- InAlSb₂ (I4̄2d, No. 122), H interstitial defect: the study of a defect (r2SCAN, against HSE06's band edges) defect's formation energy in mid-gap, under the growth that favours it 1.90 eV
- Ac₂Si₂S₇ (P4₁2₁2, No. 92): HSE formation energy -1.45 eV per atom